## Zr2PtAg intermetallic (P4/mmm)
EAM (force field) results
remark: doubtful: it relaxed to a cell whose proportions differ from the given one's by over 8%
polycrystalline shear modulus in the Voigt-Reuss-Hill approximation: 21.93 GPa
VRH Young's modulus: 62.25 GPa
stiffness matrix element C11: 142.5 GPa
stiffness matrix element C12: 120.7 GPa
stiffness matrix element C13: 127.5 GPa
stiffness matrix element C33: 127.8 GPa

## Sn2HfSiO8 (Cmm2)
MACE-MPA-0 (machine-learned potential) results
polycrystalline shear modulus in the Voigt-Reuss-Hill approximation: 107.7 GPa
VRH Young's modulus: 274.5 GPa